DFT (PBEsol) gives β-NaS (space group P63/mmc) a cell parameter a of 4.461 Å, a c-axis lattice parameter of 10.07 Å, a mass density of 2.107 g/cm^3 and an avg. NN distance rNN of 2.515 Å. When it is measured, a = 4.494, c = 10.228 Å (β, Li2O2 type, X-ray diffraction) and the density is 2.05 g/cm³ (β, Li2O2 type).
DFT (PBE) predicts that cerussite (PbCO3) (space group Pnma) has a CBM effective mass of 0.67 m0.
CHGNet 0.3.0+D3(BJ) (machine-learned potential) gives 4H-ZnS ((0001)-plane biaxial strain: +1.5%) a strain energy Es of 3.789 meV per atom and an average in-plane stress (tensile positive) of 2.044 GPa.
BLYP predicts that lanthanum scandium aluminum oxide (LaScAl2O6) (space group I-42m) has a CBM effective mass of 1.47 m0.
DFT (PBEsol) gives scandium nitride (ScN) (space group P63mc) (keeping the GaN lattice) a calculated lowest direct band-gap energy E_dir of 2.955 eV. Measurements on unstrained ScN (rock-salt, Fm-3m) find a smallest direct gap of 2.1 eV.
DFT (PBE) gives HfZr2VS8 (space group P3m1) a largest on-site spin moment of 1.149 Bohr magnetons.
DFT (PBEsol) gives Sn3C2Ge (space group P3m1) ((0001)-plane biaxial strain: -3.6%) an average volume per atom of 19.2 Å³ per atom.
DFT (PBE) predicts that gold indium palladium antimonide (Au4In2Pd3Sb3) (space group P3m1) has an average DOS within approximately ±0.4 eV of the Fermi level of 0.450 states/eV per atom.
DFT (PBE) predicts that Y2GeSnO7 (space group Cm) ((010)-plane biaxial strain: -2.25%) has a CBM effective mass of 0.45 m0.
rigid-ion Morse (force field) predicts that GeSiO4 (space group Fmmm) (at a pressure of 6 GPa) has an average volume per atom of 18.6 Å³ per atom.
DFT (PBE) gives FeCoMnNi (space group Pmmm) a magnetic moment of 1.02 μB/atom. Experiment gives FeCoMnNi (fcc, Fm-3m) a saturation moment per atom of 0.19 μB (as-cast, not at 0 K).
HSE06+D3(BJ)-ATM gives silver scandium niobium oxide (AgScNb2O7) (space group I-4m2) (at a pressure of 2.5 GPa) a calculated lowest direct band-gap energy E_dir of 1.857 eV.